MgZnSn2Sb4 [I-4], at 4.5 GPa
functional: GAM
V/N: 32.2 Å³ per atom

MnAgZnIn [P4mm, No. 99]
functional: PET-OMat-S (machine-learned potential)
remark: doubtful: it relaxed to a cell whose proportions differ from the given one's by over 8%
V/N: 17.0 Å³ per atom

YInW2O8 [P-3m1, No. 164]
functional: PET-MAD-S 1.6 (machine-learned potential)
V/N: 19.3 Å³ per atom

BaSrI2Cl2 [R3m, No. 160]
functional: SevenNet-l3i5 (machine-learned potential)
V/N: 39.8 Å³ per atom